First-principles data

| crystal | space group | functional | result |
|---|---|---|---|
| Zr4Ti4Si3Ge | I4mm, tetragonal | r²SCAN | ρ 5.561 g cm⁻³; mean NN distance 2.716 Å; lattice parameter a 5.385 Å; c lattice constant 14.69 Å; average distance d_avg from Si to the 9 nearest atoms 2.744 Å; average distance d_avg from Ge to the 9 nearest atoms 2.760 Å |
| CdAgPO4 | I-4, tetragonal | r²SCAN | ρ 4.736 g cm⁻³; mean NN distance 1.751 Å; lattice parameter a 5.452 Å; c lattice constant 7.437 Å; mean distance d_avg of the 4 nearest atoms from the Cd site 2.175 Å |
| Pb2HgSTe2 | P-3m1, trigonal | r²SCAN | ρ 8.365 g cm⁻³; mean NN distance 3.040 Å; lattice parameter a 4.406 Å; c lattice constant 10.65 Å; mean distance d_avg of the 6 nearest atoms from the Hg site 3.067 Å |
| LaAg3Si2 | Cmmm, orthorhombic | r²SCAN | ρ 7.406 g cm⁻³; mean NN distance 2.776 Å; c lattice constant 4.390 Å; mean distance d_avg of the 8 nearest atoms from the Si site 2.723 Å |